Task: estimate the DFT (PBEsol) result for a (0001) film of RhPd (about 9 Å thick ({0001} on the underlying hexagonal axes), with Ni for the outermost Pd).
Answer: mean nearest-neighbour distance 2.514 Å, distance between the outermost atomic planes 6.090 Å and substituent–host NN distance in the slab 2.514 Å

Task: estimate the r2SCAN meta-GGA result for Cs₂AgAuCl₂Br₄(100) surface (space group I4/mmm, No. 139) (3.8 Å film).
Answer: CBM depth below vacuum 5.02 eV

Q: What does r2SCAN+SOC give for Pd₅In₂Ge(100) surface (space group Pbam, No. 55) (11.2 Å film)?
A: The electron work function is 4.42 eV.

Q: What does PET-MAD-S 1.6 (machine-learned potential) give for S substituting for Se (site 2 of 3) in a sheet of Hf2PtSe3Te3 (1 in 9)?
A: The substitution energy is -0.34 eV.

Q: What does HSEsol give for La₅AgPb₃ (space group P6₃/mcm, No. 193)?
A: The density of states N(E) averaged over approximately E_F ± 0.4 eV is 0.725 states/eV per atom.

Task: estimate the HSE06 hybrid DFT result for a neutral Sb-on-In antisite in InGa3P3Sb (space group Pmm2) (32-atom cell, from the pure elements) (remark: doubtful: it includes the strain energy of another functional's geometry).
Answer: formation energy E_f 1.65 eV

Task: estimate the DFT (PBEsol) result for a Si_Ga center (site 3 of 8) in Ga₈As₇Sb (space group Pm, No. 6) (1 in 16).
Answer: calculated occupied-unoccupied gap 0.000 eV

Q: What does HSE06 hybrid DFT give for a neutral Ag_Ni center (site 1 of 3) in La₂Ni₄AgP₃ (space group P4̄m2, No. 115) (30-atom cell)?
A: The density of states N(E) averaged over approximately E_F ± 0.4 eV is 0.300 states/eV per atom.